Computed values

formula, space group, system, functional, remark, γ_surf [J/m2]
Hf4NiAs(332) surface, I422, NM calculation, DFT (r2SCAN), -, 1.98
TmRhO3, Pnma, (111) surface, r2SCAN+rVV10, may be polar, 2.34
Cs3MoF6, Fm-3m, (111) surface, r2SCAN+U, -, 0.25
Mo3Zn2N(110) surface, P4132, -, DFT (r2SCAN), -, 2.27
InSbTe2(0001) surface, R-3m, -, r2SCAN+rVV10, -, 0.38
Zr4In5(301) surface, I4/mmm, -, DFT (r2SCAN), -, 1.18
Sr3ZnIn(010) surface, Cmcm, -, DFT (r2SCAN), -, 0.33
Co4Ir5(011) surface, Immm, -, DFT (r2SCAN), -, 2.07
Mn8Rh(100) surface, I4/mmm, -, DFT (r2SCAN), -, 1.76
Co2Mn3O8(001) surface, Pmn21, -, DFT (r2SCAN), may be polar, 0.87
ThTc2Al10(110) surface, Cmcm, -, DFT (r2SCAN), -, 1.63
RbYO2(10-11) surface, R-3m, -, DFT (r2SCAN), -, 0.80
inverse spinel Mg2SnO4(110) surface, Imma, -, DFT (r2SCAN), -, 1.37
PrRhGe3(101) surface, I4mm, -, DFT (r2SCAN), -, 1.15
TlAs(40-1) surface, C2/m, -, DFT (r2SCAN), -, 0.22
chalcopyrite-type ZnSiP2(101) surface, -, -, r2SCAN+rVV10, -, 1.21
RuIn3(212) surface, P42/mnm, -, DFT (r2SCAN), may be polar, 1.17
CuCd2InS4(110) surface, Cm, -, DFT (r2SCAN), -, 0.46
K2HgSnSe4(211) surface, I-42m, -, r2SCAN+rVV10, -, 0.46
Zr6ON2, Pnnm, (101) surface, DFT (r2SCAN), -, 2.22
AgCd2AlTe4, I-4, (103) surface, DFT (r2SCAN), -, 0.36
pyrite-type PbO2(221) surface, Pa-3, -, DFT (r2SCAN), -, 0.85
Pr2Ir3Al9(310) surface, Cmcm, -, DFT (r2SCAN), -, 1.61
MnFe3(210) surface, Pm-3n, -, DFT (r2SCAN), -, 2.44
CuBe2GaTe4(110) surface, I-42m, -, r2SCAN+rVV10, -, 0.53
ZrRh6Ge4(20-21) surface, P-6m2, -, DFT (r2SCAN), -, 1.62
Nb3Au2(110) surface, I4/mmm, -, DFT (r2SCAN), -, 1.80
MgAl2Te4(102) surface, I-4, -, DFT (r2SCAN), -, 0.45
B2 ZrRu(211) surface, -, -, DFT (r2SCAN), -, 2.41
Zr3O(11-26) surface, R-3c, -, DFT (r2SCAN), -, 2.01
ZnS(11-23) surface, R3m, -, DFT (r2SCAN), -, 0.67
Sr5Ag2O8(111) surface, I4/mmm, -, DFT (r2SCAN), -, 1.07